Simulation summary

1. HfPd2Cu (space group I4/mmm), (100) surface, 9.8 Å film: DFT (r2SCAN) surface energy 2.1 J/m²
2. ScCuSe2 (space group C2/m), (100) surface, 12.5 Å film: DFT (LDA) (remark: doubtful: it includes the strain energy of another functional's geometry) surface energy 0.4 J/m²
3. Pb2SnSTe2 (11-20) surface (space group P-3m1), 6.6-Å-thick slab: vdW-DF2 (remark: doubtful: it includes the strain energy of another functional's geometry) surface energy 0.5 J/m²
4. Zr2MoRh (110) surface (space group Fm-3m), 9.2-Å-thick slab: rev-vdW-DF2 (remark: doubtful: it includes the strain energy of another functional's geometry) surface energy 2.3 J/m²
5. CaYCu2Ge2 (space group P-3m1), (11-20) surface, 6.3 Å film: WC (remark: doubtful: it includes the strain energy of another functional's geometry) surface energy 1.6 J/m²
6. CeRh2Ge2 (space group I4/mmm), (100) surface, 8.2 Å film: LDA+SOC (remark: doubtful: it includes the strain energy of another functional's geometry) surface energy 1.8 J/m²
7. Ba3Y2O6 (101) surface (space group I4/mmm), 8.5-Å-thick slab: DFT (r2SCAN) surface energy 0.7 J/m²
8. BaAuIn3 (space group I4mm), (100) surface, 4.7 Å film: hybrid DFT (HSE06) (remark: doubtful: it includes the strain energy of another functional's geometry) surface energy 0.7 J/m²